DFT results

Compound; Symmetry; Case; Theory; Result
ordered Sn0.5Si0.5C; #8; -; r2SCAN; "largest normal-mode wavenumber at the simulation cell's Brillouin-zone center 822.5 cm^-1; E_mix (ref. SiC and SnC, both P63mc) 44.29 meV/atom"
ScYO3; #148; -; PBEsol; largest normal-mode wavenumber at the simulation cell's Brillouin-zone center 609.4 cm^-1
ordered Sc0.5Al0.5BN2; #6; -; MACE-MPA-0 (machine-learned potential); largest normal-mode wavenumber at the simulation cell's Brillouin-zone center 941.0 cm^-1
ordered Al0.75In0.25As; #215; -; r2SCAN; largest normal-mode wavenumber at the simulation cell's Brillouin-zone center 367.9 cm^-1
Al4TeSeO2; -; sheet; PBEsol; largest normal-mode wavenumber at the simulation cell's Brillouin-zone center 595.4 cm^-1
WZnSr2O6; #225; -; PBEsol; largest normal-mode wavenumber at the simulation cell's Brillouin-zone center 862.0 cm^-1
ordered Hf0.5Zr0.25Ti0.25O2; #111; -; PET-OMAD-S (machine-learned potential); largest normal-mode wavenumber at the simulation cell's Brillouin-zone center 728.1 cm^-1
zinc-blende GaN; F-43m; -; PET-OMat-S (machine-learned potential); largest normal-mode wavenumber at the simulation cell's Brillouin-zone center 646.0 cm^-1
In2SbP; P-4m2; -; PET-MAD-S 1.6 (machine-learned potential); "largest normal-mode wavenumber at the simulation cell's Brillouin-zone center 285.1 cm^-1; E_mix (ref. InP and InSb, both F-43m) 53.77 meV/atom"
ordered Al0.75Ga0.25P0.5As0.5; #160; -; PET-OMat-S (machine-learned potential); largest normal-mode wavenumber at the simulation cell's Brillouin-zone center 439.8 cm^-1
SnCeO4; #141; -; PBE; "largest normal-mode wavenumber at the simulation cell's Brillouin-zone center 721.6 cm^-1; G_VRH 33.16 GPa; modulus of elasticity (Hill average) 91.90 GPa; second-order elastic constant C11 214.2 GPa; second-order elastic constant C12 70.96 GPa; second-order elastic constant C13 99.29 GPa"
zinc blende Si0.5Ge0.5; #216; -; PBEsol; largest normal-mode wavenumber at the simulation cell's Brillouin-zone center 409.3 cm^-1
BaSrZrTiO6; F-43m; -; SevenNet-0 (machine-learned potential); largest normal-mode wavenumber at the simulation cell's Brillouin-zone center 785.7 cm^-1
HfSnGeSi3N8; Pm; -; MACE-MPA-0 (machine-learned potential); "largest normal-mode wavenumber at the simulation cell's Brillouin-zone center 896.0 cm^-1; E_mix (ref. Sn2GeSi3N8 and Hf2GeSi3N8, both Pm) 3.241 meV/atom"
NaK3TeSeO8; #156; -; PBEsol; largest normal-mode wavenumber at the simulation cell's Brillouin-zone center 871.8 cm^-1
ordered In0.5Ga1.5O3; #146; -; PBEsol; "largest normal-mode wavenumber at the simulation cell's Brillouin-zone center 648.5 cm^-1; E_mix (ref. Ga2O3 and In2O3, both R-3c) 21.35 meV/atom"
ThYN2; #123; -; PET-MAD-S 1.6 (machine-learned potential); "largest normal-mode wavenumber at the simulation cell's Brillouin-zone center 318.9 cm^-1; E_mix (ref. ThN and YN, both Fm-3m) 50.35 meV/atom"
Sn3SiGe2O12; #3; -; PBE; "largest normal-mode wavenumber at the simulation cell's Brillouin-zone center 939.8 cm^-1; E_mix (ref. SnSiO4 and SnGeO4, both P2) 4.706 meV/atom"
ordered Cd0.25Mg0.25Zn0.5O; #38; -; PBE; "largest normal-mode wavenumber at the simulation cell's Brillouin-zone center 556.1 cm^-1; E_mix (ref. CdZn3O4 and CdMg3O4, both Amm2) -3.427 meV/atom"
Al4Y3LaO12; #229; -; SevenNet-0 (machine-learned potential); largest normal-mode wavenumber at the simulation cell's Brillouin-zone center 788.5 cm^-1
ZrSnS2Se2; -; sheet; PET-OMAD-S (machine-learned potential); largest normal-mode wavenumber at the simulation cell's Brillouin-zone center 315.3 cm^-1
ordered Mo0.25W0.75Te2; -; sheet; PET-OMat-S (machine-learned potential); largest normal-mode wavenumber at the simulation cell's Brillouin-zone center 272.7 cm^-1
BaSrZrSnO6; I-4; -; MACE-MPA-0 (machine-learned potential); "largest normal-mode wavenumber at the simulation cell's Brillouin-zone center 715.5 cm^-1; E_mix (ref. Sr2ZrSnO6 and Ba2ZrSnO6, both I4/m) 9.380 meV/atom"
ordered Cd0.5Hg0.5S0.5Se0.5; #156; -; Stillinger-Weber (force field); largest normal-mode wavenumber at the simulation cell's Brillouin-zone center 344.3 cm^-1